Calculated properties

MoRe2As7 (molybdenum rhenium arsenide) [Cmce, No. 64] by r²SCAN+rVV10 -> magnetic moment 0.00 μB/atom
OsIr3Pt4Si4 (osmium iridium platinum silicide) [P-43m, No. 215] by OFR2 -> magnetic moment 0.00 μB/atom
YCu2O4 (yttrium copper oxide) [C2/c, No. 15] by r²SCAN+U -> magnetic moment 0.00 μB/atom
Ag8PbMg16CdGa6S32 [P1] by r²SCANh -> magnetic moment 0.00 μB/atom